Simulation summary

The reaction C6H9* + H2O → BuCCH + OH* at a full inhibitor layer of 1-hexyne (bound by BuCCH → C6H9* + ½ H2; 6.1 per nm²) on bare Cu(111) (1.48 nm² cell) was studied in rev-vdW-DF2//r2SCAN+rVV10 (remark: r2SCAN+rVV10 missed its lab check on layers' densities and losses; other bonds change too), where its reaction energy including product desorption, relative to the separated reactants equals 1.41 eV and its gaseous product desorption energy equals 1.20 eV.